At the rev-vdW-DF2 level, pseudomorphic Au on Mo(100) (remark: the same calculation in r2SCAN+rVV10 missed its lab check on wetting) shows an energy per atom to add monolayer 1 from the unstrained bulk metal (negative if it wets) of -0.82 eV, an energy per atom to add monolayer 2 from the unstrained bulk metal of -0.01 eV, an energy per atom to add monolayer 3 from the unstrained bulk metal of 0.04 eV, a change in surface energy from the first monolayer, against the bulk metal of -1.33 J/m², a binding energy per atom of the first monolayer against free atoms (positive if bound) of 4.19 eV and an energy per atom to bury the first monolayer under the substrate's top layer of 2.23 eV.
At the RPBE level, pseudomorphic Hf on Ti(0001) (remark: the same calculation in r2SCAN+rVV10 missed its lab check on wetting; the slab's magnetism may be an artefact) shows an energy per atom to add monolayer 1 from the unstrained bulk metal (negative if it wets) of 0.18 eV, an energy per atom to add monolayer 2 from the unstrained bulk metal of 0.26 eV, an energy per atom to add monolayer 3 from the unstrained bulk metal of 0.21 eV, a change in surface energy from the first monolayer, against the bulk metal of 0.38 J/m², a binding energy per atom of the first monolayer against free atoms (positive if bound) of 5.71 eV and an energy per atom to bury the first monolayer under the substrate's top layer of 0.10 eV.
At the rev-vdW-DF2 level, pseudomorphic Cu on fcc Co(111) (remark: the same calculation in r2SCAN+rVV10 missed its lab check on wetting) shows an energy per atom to add monolayer 1 from the unstrained bulk metal (negative if it wets) of -0.13 eV, an energy per atom to add monolayer 2 from the unstrained bulk metal of -0.01 eV, an energy per atom to add monolayer 3 from the unstrained bulk metal of 0.01 eV, a change in surface energy from the first monolayer, against the bulk metal of -0.39 J/m², a binding energy per atom of the first monolayer against free atoms (positive if bound) of 3.73 eV and an energy per atom to bury the first monolayer under the substrate's top layer of 0.45 eV.
According to RPBE, coherently strained Ti on Mo(110) (remark: the same calculation in r2SCAN+rVV10 missed its lab check on wetting) has an energy per atom to add monolayer 1 from the unstrained bulk metal (negative if it wets) of -0.45 eV, an energy per atom to add monolayer 2 from the unstrained bulk metal of 0.09 eV, a change in surface energy from the first monolayer, against the bulk metal of -1.00 J/m², a binding energy per atom of the first monolayer against free atoms (positive if bound) of 5.26 eV and an energy per atom to bury the first monolayer under the substrate's top layer of 0.15 eV.
At the rev-vdW-DF2 level, coherently strained Mo on Fe(100) (remark: the same calculation in r2SCAN+rVV10 missed its lab check on wetting) shows an energy per atom to add monolayer 1 from the unstrained bulk metal (negative if it wets) of 0.34 eV, a change in surface energy from the first monolayer, against the bulk metal of 0.68 J/m², a binding energy per atom of the first monolayer against free atoms (positive if bound) of 6.42 eV and an energy per atom to bury the first monolayer under the substrate's top layer of 0.08 eV.
According to rev-vdW-DF2, coherently strained Mo on Ru(0001) (remark: the same calculation in r2SCAN+rVV10 missed its lab check on wetting) has an energy per atom to add monolayer 1 from the unstrained bulk metal (negative if it wets) of 0.17 eV, an energy per atom to add monolayer 2 from the unstrained bulk metal of 0.32 eV, an energy per atom to add monolayer 3 from the unstrained bulk metal of 0.40 eV, a change in surface energy from the first monolayer, against the bulk metal of 0.43 J/m², a binding energy per atom of the first monolayer against free atoms (positive if bound) of 6.59 eV and an energy per atom to bury the first monolayer under the substrate's top layer of -0.28 eV.
According to rev-vdW-DF2, pseudomorphic Pd on clean Ti-terminated TiN(111) (remark: the same calculation in r2SCAN+rVV10 missed its lab check on wetting; the slab's magnetism may be an artefact) has an energy per atom to add monolayer 1 from the unstrained bulk metal (negative if it wets) of -1.16 eV, an energy per atom to add monolayer 2 from the unstrained bulk metal of 0.31 eV, an energy per atom to add monolayer 3 from the unstrained bulk metal of 0.20 eV, a change in surface energy from the first monolayer, against the bulk metal of -2.41 J/m² and a binding energy per atom of the first monolayer against free atoms (positive if bound) of 5.18 eV.
According to rev-vdW-DF2, pseudomorphic Nb on clean W-terminated WC(0001) (remark: the same calculation in r2SCAN+rVV10 missed its lab check on wetting) has an energy per atom to add monolayer 1 from the unstrained bulk metal (negative if it wets) of -0.07 eV, an energy per atom to add monolayer 2 from the unstrained bulk metal of 0.10 eV, an energy per atom to add monolayer 3 from the unstrained bulk metal of 0.08 eV and a change in surface energy from the first monolayer, against the bulk metal of -0.15 J/m².